We ran HSE06 on Ti on Zr's site next to a vacancy of O in monoclinic ZrO2 [P21/c] (charge 0, spin 1, on the O site with 3 Zr at a mean 2.09 Å, about C1 symmetry, nucleus: O with 4 Zr at 2.13 to 2.31 Å, 6.09 Å from the atom with the most spin) and found that its Fermi contact hyperfine coupling a_iso of ¹⁷O is -5.57 MHz, its axial component of the ¹⁷O hyperfine tensor, (A∥ − A_iso)/2 is -0.57 MHz, its CQ(¹⁷O) is -0.97 MHz, its η is 0.50, its Voronoi atomic spin population ρ is 0.008 electrons and its integrated s spin density inside the atomic PAW sphere is 0.001 electrons.
We ran PBEsol on HSE06 geometries on the Zn-Cl pair (Zn_Al–Cl_O) in α-Al2O3 (charge +1, spin 1/2, about C1 symmetry, nucleus: O with 3 Al at 1.82 to 1.92 Å, 2.68 Å from the atom with the most spin) and found that its Fermi contact hyperfine coupling a_iso of ¹⁷O is -3.79 MHz, its axial component of the ¹⁷O hyperfine tensor, (A∥ − A_iso)/2 is -7.65 MHz, its CQ(¹⁷O) is 2.87 MHz and its Voronoi atomic spin population ρ is 0.047 electrons.